1. RhPtPb4 [I422]: PET-OMat-S (machine-learned potential) bulk modulus B 75 GPa
2. BiNbO4 [P2/c], Mo substituting for Nb, 1 in 4: PBE substitution energy E_sub 3.04 eV
3. YScInGaN4 [P2/m]: LDA bulk modulus B 200 GPa
4. FeOCl (iron(III) oxychloride) [Pmmn], two-dimensional structure, 1 monolayer: optB88-vdW (remark: not the ground state) mean density of states in a window of roughly ±0.2 eV centred on EF 0.932 states/eV per atom, near-EF spin polarization -39.00 %, highest spin magnetic moment among all atomic sites 3.559 μ_B
5. InP (indium monophosphide), (110)-oriented film, ~8 Å thick, outermost In replaced by Y: PBEsol mean NN distance 2.613 Å, thickness excluding van der Waals radii 6.394 Å, distance from a substituted site to the nearest host atom in the film 2.629 Å
6. defect chalcopyrite zinc gallium sulfide, Va(Zn)^{×} defect, simulation box of 35 atoms: PBEsol (remark: doubtful: the moment doesn't fit the electron count, so bands are partly filled on this k-mesh) net spin magnetization integrated over the cell 1.714 μ_B, highest spin magnetic moment among all atomic sites 0.189 μ_B
7. LaB5C(110) surface [P4mm], 8.8 Å thick film: LDA density of states at the Fermi level 0.134 states/eV per atom
8. ZrAsPS6 [Pm]: r2SCAN calculated bandgap 1.62 eV
9. TiAu4(110) surface [I4/m], 9.1 Å thick film: WC mean density of states in a window of roughly ±0.2 eV centred on EF 0.725 states/eV per atom
10. KSn2AsBr2 [P-6m2], (11-20) surface, 6.3 Å film: PBEsol IP 4.40 eV
11. LiYNCl [R3m], (11-20) surface, 3.5 Å film: PBE mean NN distance 2.131 Å, extent of the slab's atomic coordinates along the surface normal 2.315 Å, shortest interatomic distance 1.991 Å
12. Heusler Co2ZnGe(110) surface, 8.0 Å thick film: PBEsol surface energy 1.64 J/m2
13. CuPt-ordered In0.5Ga0.5Sb(11-20) surface, 11.4 Å thick film: AM05 IP 4.49 eV
14. CuPt-ordered GaAs0.5Sb0.5 [R3m]: PET-OMat-S (machine-learned potential) E_f -0.21 eV/atom
15. Nb3Bi [Pm-3n]: PBEsol Hill-averaged Poisson ratio 0.316, longitudinal acoustic velocity (polycrystalline average) 5.004 km s⁻¹, polycrystalline shear wave velocity 2.593 km s⁻¹, Debye temperature (elastic) 325.5 K
16. SnSi2Ge3 [Pmn21]: SevenNet-l3i5 (machine-learned potential) lowest optical-branch frequency at the BZ center (negative for an imaginary mode) 54.56 cm-1
17. Sc2InAlO6 [R3], Cd substituting for Al, 1 in 4: PBEsol substitution energy E_sub 6.83 eV
18. NaLiTaNbO6 [R3]: SevenNet-0 (machine-learned potential) elastic modulus C44 42.18 GPa, highest Γ-point phonon frequency of the simulation cell 886.8 cm-1, mixing energy relative to Li2TaNbO6 and Na2TaNbO6 in the R3 structure 14.35 meV per atom, Hill-averaged Poisson ratio 0.281, longitudinal acoustic velocity (polycrystalline average) 5.401 km s⁻¹, polycrystalline shear wave velocity 2.983 km s⁻¹
19. delta′-niobium(III) nitride [P63/mmc]: PBEsol mean density of states in a window of roughly ±0.2 eV centred on EF 0.310 states/eV per atom, average Fermi velocity 4.188 10⁵ m/s
20. Co2NiFe [P4/mmm]: EAM (force field) volume per atom 11.2 Å3/atom
21. CuV2O6 (copper(II) metavanadate) [P-1], (100) slab, 6.9 Å thick film: PBEsol mean NN distance 1.708 Å, extent of the slab's atomic coordinates along the surface normal 5.578 Å, shortest interatomic distance 1.657 Å
22. RuAg2(111) surface [Fm-3m], 10.8 Å thick film: PBE mean NN distance 2.669 Å, extent of the slab's atomic coordinates along the surface normal 8.617 Å, shortest interatomic distance 2.637 Å
23. In4TeSe2S [P3m1], Cl(Se) defect (site 2 of 2), 1 in every 8 substituted: PBE+D3(BJ) a-axis lattice constant 4.088 Å, length of lattice vector c 16.60 Å, average nearest-neighbor distance at the 3-coordinate dopant site 2.750 Å, atomic volume change ΔΩ/Ω0 0.379 %
24. YSc2N3 [Cmcm], (001) surface, 7.0 Å film: r2SCAN E_vac − E_CBM 2.64 eV